Computed values

tetragonal ScIr2Ga2 (#139) by DFT-HSE06 → calculated electronic band gap 0.00 eV
hexagonal BeO (#176), external pressure of 4.5 GPa by HSE06+BSE → binding energy E_bind of the lowest momentum-direct exciton 0.813 eV, optical gap (lowest bright exciton) 7.659 eV, RI at 589 nm (incl. excitons) 1.683; vs experimental value: BeO (P63mc) at ambient pressure: refractive index = 1.724 (at 589 nm); BeO (wurtzite, P63mc) at ambient pressure: exciton binding energy = 175 meV
Ca4TeSe3 (R-3m) by RS-DDH+SOC → calculated electronic band gap 2.37 eV
cubic Rb3WS4 (#217) by PET-MAD-S 1.6 (machine-learned potential) → mean atomic volume 32.9 Å³/atom